{"formula": "thermal ALD cycle TaBr₅ → purge → Al(CH₃)₃ → purge for Al₃Ta on the Al-terminated (110) surface of Al₃Ta", "case": "doses: 10 Pa for 2 s then 100 Pa for 10 s, with 5 s purges", "xc": "a mean-field microkinetic model on optB88-vdW//rev-vdW-DF2 (worse than guessing on published processes)", "remark": "this model missed its lab check; saturation is unsure, as dense layers rebuild the surface; no growth of Al3Ta; that may be false, as this functional puts deposition too far uphill", "net growth per cycle (GPC) of Al at 100 °C [atoms/nm²]": 0.00, "net growth per cycle (GPC) of Ta at 100 °C [atoms/nm²]": 0.064}
{"formula": "thermal ALD of Al3Ti on Al-terminated Al3Ti(110) from Ti(N(CH3)2)4, then Al(CH3)3", "case": "doses: 10 Pa for 2 s then 100 Pa for 10 s, with 5 s purges", "xc": "a mean-field microkinetic model on rev-vdW-DF2 (worse than guessing on published processes)", "remark": "this model missed its lab check; the model has no sink for the precursor's carbon, so any that stays limits growth; saturation is unsure, as dense layers rebuild the surface; the cycles deposit an excess of the co-reactant's metal, with solid C favoured; the co-reactant alone keeps depositing its own metal", "net growth per cycle (GPC) of Al at 400 °C [atoms/nm²]": 3.5, "net growth per cycle (GPC) of Ti at 400 °C [atoms/nm²]": 0.00}
{"formula": "thermal ALD of NiAl on Al/Ni-terminated NiAl(110) from NiCp(NO), then Al(N(CH3)2)3, then H2", "case": "doses: 10 Pa for 2 s then 100 Pa for 10 s then 100 Pa for 10 s, with 5 s purges", "xc": "a mean-field microkinetic model on optB88-vdW//rev-vdW-DF2 (worse than guessing on published processes)", "remark": "this model missed its lab check; the model has no sink for the precursor's carbon, so any that stays limits growth; saturation is unsure, as dense layers rebuild the surface; no growth of NiAl, with solid AlN favoured; that may be false, as this functional puts deposition too far uphill", "net growth per cycle (GPC) of Al at 100 °C [atoms/nm²]": 0.00, "net growth per cycle (GPC) of Ni at 100 °C [atoms/nm²]": 0.00}
{"formula": "thermal ALD of CoAl on Al/Co-terminated CoAl(110) from Co(CH2CHCH2)(CO)3, then Al(C2H5)3", "case": "doses: 10 Pa for 2 s then 100 Pa for 10 s, with 5 s purges", "xc": "a mean-field microkinetic model on r2SCAN+rVV10//rev-vdW-DF2 (worse than guessing on published processes)", "remark": "this model missed its lab check; growth from the precursor alone may be false; the model has no sink for the precursor's carbon, so any that stays limits growth; the slab's lower magnetic state isn't used; unlimited, CVD-like growth from an endless supply of gas, off the film's composition, with solid C favoured; the co-reactant alone keeps depositing its own metal", "net growth per cycle (GPC) of Al at 300 °C [atoms/nm²]": 8.8, "net growth per cycle (GPC) of Co at 300 °C [atoms/nm²]": 2.2, "net growth per cycle (GPC) of Al at 400 °C [atoms/nm²]": 170, "net growth per cycle (GPC) of Co at 400 °C [atoms/nm²]": 2.5}
{"formula": "three-step Ru(CO)₅/Al(N(CH₃)₂)3/H₂ thermal ALD process for RuAl on Al-terminated RuAl(100)", "case": "doses: 10 Pa for 2 s then 100 Pa for 10 s then 100 Pa for 10 s, with 5 s purges", "xc": "a mean-field microkinetic model on optB88-vdW//rev-vdW-DF2 (worse than guessing on published processes)", "remark": "this model missed its lab check; growth from the precursor alone may be false; the model has no sink for the precursor's carbon, so any that stays limits growth; no growth of RuAl, with solid C favoured; that may be false, as this functional puts deposition too far uphill", "net growth per cycle (GPC) of Al at 100 °C [atoms/nm²]": 0.00, "net growth per cycle (GPC) of Ru at 100 °C [atoms/nm²]": 0.00, "net growth per cycle (GPC) of Al at 200 °C [atoms/nm²]": 0.00, "net growth per cycle (GPC) of Ru at 200 °C [atoms/nm²]": 0.00}
{"formula": "thermal ALD of TiAl on Al-terminated γ-TiAl(110) from TiCpCl3, then AlH(CH3)2", "case": "doses: 10 Pa for 2 s then 100 Pa for 10 s, with 5 s purges", "xc": "a mean-field microkinetic model on rev-vdW-DF2 (worse than guessing on published processes)", "remark": "this model missed its lab check; the model has no sink for the precursor's carbon, so any that stays limits growth; the cycles deposit an excess of the co-reactant's metal, with solid C favoured; the co-reactant alone keeps depositing its own metal", "net growth per cycle (GPC) of Al at 400 °C [atoms/nm²]": 76, "net growth per cycle (GPC) of Ti at 400 °C [atoms/nm²]": 0.00}
{"formula": "thermal ALD of RhAl on Al/Rh-terminated RhAl(110) from Rh(acac)3, then Al(CH3CH(CH2)CH3)3", "case": "doses: 10 Pa for 2 s then 100 Pa for 10 s, with 5 s purges, acac: acetylacetonate", "xc": "a mean-field microkinetic model on optB88-vdW//rev-vdW-DF2 (worse than guessing on published processes)", "remark": "this model missed its lab check; the model has no sink for the precursor's carbon, so any that stays limits growth; no growth of RhAl, with solid C favoured; that may be false, as this functional puts deposition too far uphill", "net growth per cycle (GPC) of Al at 100 °C [atoms/nm²]": 0.00, "net growth per cycle (GPC) of Rh at 100 °C [atoms/nm²]": 0.00}
{"formula": "thermal ALD of CuAl2 on Al-terminated θ-CuAl2(001) from Cu(hfac)(vtms), then AlH(CH3)2", "case": "doses: 10 Pa for 2 s then 100 Pa for 10 s, with 5 s purges, hfac: hexafluoroacetylacetonate, vtms: vinyltrimethylsilane, SiC5H12", "xc": "a mean-field microkinetic model on optB88-vdW//rev-vdW-DF2 (worse than guessing on published processes)", "remark": "this model missed its lab check; the model has no sink for the precursor's carbon, so any that stays limits growth; some by-products' volatility is assumed; saturation is unsure, as dense layers rebuild the surface; the cycles deposit an excess of the co-reactant's metal, off the film's composition, with solid Al2O3 favoured; the co-reactant alone keeps depositing its own metal", "net growth per cycle (GPC) of Al at 400 °C [atoms/nm²]": 650000, "net growth per cycle (GPC) of Cu at 400 °C [atoms/nm²]": 0.32}
{"formula": "thermal ALD of IrAl on Al/Ir-terminated IrAl(110) from Ir(EtCp)(cod), then AlH(CH3)2", "case": "doses: 10 Pa for 2 s then 100 Pa for 10 s, with 5 s purges, cod: 1,5-cyclooctadiene", "xc": "a mean-field microkinetic model on RPBE//rev-vdW-DF2 (worse than guessing on published processes)", "remark": "this model missed its lab check; the model has no sink for the precursor's carbon, so any that stays limits growth; the cycles deposit an excess of the co-reactant's metal, with solid C favoured; the co-reactant alone keeps depositing its own metal", "net growth per cycle (GPC) of Al at 400 °C [atoms/nm²]": 1.2, "net growth per cycle (GPC) of Ir at 400 °C [atoms/nm²]": 0.00}
{"formula": "thermal ALD of Al3Sc on Al/Sc-terminated Al3Sc(111) from Sc(MeCp)3, then Al(CH3)3, then H2", "case": "doses: 10 Pa for 2 s then 100 Pa for 10 s then 100 Pa for 10 s, with 5 s purges", "xc": "a mean-field microkinetic model on RPBE//rev-vdW-DF2 (worse than guessing on published processes)", "remark": "this model missed its lab check; growth from the precursor alone may be false; the precursor already loosens a ligand as it lands; the model has no sink for the precursor's carbon, so any that stays limits growth; the cycles deposit an excess of the co-reactant's metal; the co-reactant alone keeps depositing its own metal", "net growth per cycle (GPC) of Al at 400 °C [atoms/nm²]": 1.9, "net growth per cycle (GPC) of Sc at 400 °C [atoms/nm²]": 0.00}